formula, system, functional, remark, flat-lying to heaped or upright conversion energy [eV]
a 5-atom Re cluster on Cu(100), unreacted with the surface, DFT-PBEsol, the same calculation in r2SCAN+rVV10 missed its lab check, -1.05
"supported Au_3 cluster on NH2- and NH-covered β-Si3N4(10-10) (4.5 and 4.5 per nm², respectively)", non-reacted adsorption configuration, r2SCAN+rVV10, this method missed its lab check; may include a change of the surface itself, 0.77
Ag(111)-supported Mn6 cluster, non-reacted adsorption configuration, r2SCAN+rVV10, this method missed its lab check, 0.16
Ti_4 on single-layer MoTe2, non-reacted adsorption configuration, rev-vdW-DF2, the same calculation in r2SCAN+rVV10 missed its lab check; rests on an intact structure that is metastable against reacting with the surface, -0.32
a 3-atom In cluster on monolayer MoSe2, unreacted with the surface, r2SCAN+rVV10, this method missed its lab check, 0.40
"Al_n cluster (n = 2) on silylated α-cristobalite SiO2(101) (OSiMe3 coverage 2.4 nm⁻², OH coverage 2.4 nm⁻²)", non-reacted adsorption configuration, rev-vdW-DF2, the same calculation in r2SCAN+rVV10 missed its lab check; may include a change of the surface itself; an atom lies within the surface; the flat form isn't level, -0.14
a 6-atom Fe cluster on monolayer 1T-PtSe2, unreacted with the surface, rev-vdW-DF2, "the same calculation in r2SCAN+rVV10 missed its lab check; a larger cell may hold a lower, longer shape; rests on an intact structure that is metastable against reacting with the surface; the flat form may be barely stable, or a saddle; the flat form isn't level", -0.45
supported Al_2 cluster on 1L HfS2 (1T polytype), non-reacted adsorption configuration, r2SCAN+rVV10, this method missed its lab check, 0.54
clean GaN(10-10) surface with an adsorbed Nb_6 cluster, non-reacted adsorption configuration, HSE06+D3(BJ)//r2SCAN+rVV10, "the same calculation in r2SCAN+rVV10 missed its lab check; a larger cell may hold a lower, longer shape; rests on an intact structure that is metastable against reacting with the surface; the program warned about an electronic state; the flat form isn't level", 0.52
"Nb_3 on Si(111) terminated with 1 ML CH3, counted as one CH3 per top Si atom", non-reacted adsorption configuration, DFT-PBEsol, the same calculation in r2SCAN+rVV10 missed its lab check; rests on an intact structure that is metastable against reacting with the surface, 0.11
"4-atom Co cluster supported on TiN(111), where a full O layer sits in the lattice sites of the next N layer and one O in three bears H", non-reacted adsorption configuration, r2SCAN+rVV10, this method missed its lab check; rests on an intact structure that is metastable against reacting with the surface; an idealized termination, -1.11
"cluster of 5 molybdenum atoms on the bare La2O3(0001) surface, hexagonal polymorph", non-reacted adsorption configuration, rev-vdW-DF2, the same calculation in r2SCAN+rVV10 missed its lab check, -0.45
a 4-atom Fe cluster on Rh(111), unreacted with the surface, DFT-PBEsol, the same calculation in r2SCAN+rVV10 missed its lab check, 1.06
clean GaAs(110) surface with an adsorbed Sn_5 cluster, non-reacted adsorption configuration, r2SCAN+rVV10, this method missed its lab check; the flat form isn't level, 0.24
adsorbed Ti 4-mer on clean rutile-type TiO2(110), non-reacted adsorption configuration, r2SCAN+rVV10, "this method missed its lab check; a larger cell may hold a lower, longer shape; rests on an intact structure that is metastable against reacting with the surface; its magnetic state differs between methods; depends on the slab's thickness", 2.12
Pt(111)-supported Ni6 cluster, non-reacted adsorption configuration, RPBE, the same calculation in r2SCAN+rVV10 missed its lab check; the program warned about an electronic state, 0.68
Pt_4/θ-TaN(0001) with 1 ML NH occupying the next N sites, non-reacted adsorption configuration, DFT-PBEsol, "the same calculation in r2SCAN+rVV10 missed its lab check; a lower flat form between the capping groups may have been missed; a larger cell may hold a lower, longer shape; rests on an intact structure that is metastable against reacting with the surface; an idealized termination", -1.48
Nb6 adsorbed on clean wurtzite ZnO(10-10), non-reacted adsorption configuration, r2SCAN+rVV10, "this method missed its lab check; a larger cell may hold a lower, longer shape; rests on an intact structure that is metastable against reacting with the surface; the flat form isn't level", 0.02
adsorbed Mn cluster of size n = 6 on an isolated MoS2 monolayer with a 1/16 fraction of S vacancies in its top S plane, non-reacted adsorption configuration, rev-vdW-DF2, the same calculation in r2SCAN+rVV10 missed its lab check; its magnetic state differs between methods; the flat form isn't level, -1.04
"a 2-atom Bi cluster on Ru(0001), with a full layer of H in fcc hollows", unreacted with the surface, DFT-PBEsol, the same calculation in r2SCAN+rVV10 missed its lab check, 2.65
W_6 cluster on graphene, non-reacted adsorption configuration, r2SCAN+rVV10, this method missed its lab check, -3.81
Zn_4/hydroxylated α-Al2O3(0001) with 15.3 μ-OH per nm², non-reacted adsorption configuration, r2SCAN+rVV10, this method missed its lab check; the flat form isn't level, -0.60
"a 5-atom Fe cluster on bare CoSi2(111), ending in a Si-Co-Si trilayer", unreacted with the surface, RPBE, the same calculation in r2SCAN+rVV10 missed its lab check; the flat form isn't level, 1.68
clean RuAl(110) surface with an adsorbed Fe_5 cluster, non-reacted adsorption configuration, DFT-PBEsol, the same calculation in r2SCAN+rVV10 missed its lab check; its magnetic state differs between methods, 0.99